First-principles data

1. Ba₂O₆SnTi (space group P4/mmm), at a pressure of 12 GPa: DFT-r2SCAN (remark: doubtful) CBM effective mass 0.70 m_e
2. Ge₂MgO₇Sr₂ (space group P4̄2₁m), uniaxial strain ∥ [001]: +1%, transverse dimensions constant: DFT-r2SCAN CBM effective mass 0.42 m_e
3. Mo₃Se₂Te₆W (space group Imm2): DFT-PBE CBM effective mass 0.77 m_e
4. BaSrScTaO6 (space group P4/nmm): PW91 CBM effective mass 0.54 m_e
5. ordered Hg₀.₅Mg₀.₅S (space group P6₃mc): DFT-PBEsol CBM effective mass 0.11 m_e
6. CaO₆SnSrTi (space group Pmmm): DFT-PBEsol (remark: doubtful) CBM effective mass 1.71 m_e
7. Mg₂Pb₃Se₅ (space group I4/mmm), uniaxial strain ε = +1.6% along [100]: optB88-vdW CBM effective mass 0.22 m_e
8. beta-Zn2V2O7 (space group C2/m), -3.6% uniaxial strain along [100], other dimensions held: rSCAN CBM effective mass 1.49 m_e